Simulation summary

HSE06 on r2SCAN geometries run on InGaZnO4 with an amorphous structure, Ga atom (bonded to 4 O; 2.56 Å from the defect) at an O vacancy holding two H (charge 0; as two H on metals; the missing O was bonded to 2 In, 1 Ga and 1 Zn; nearest metals In at 2.1 Å, Zn at 2.2 Å, Ga at 2.3 Å, In at 2.6 Å and Zn at 3.0 Å) (remark: such values missed their lab check; a learned potential made the glass) finished: ⁷¹Ga NMR quadrupolar coupling parameter C_Q = 19.4 MHz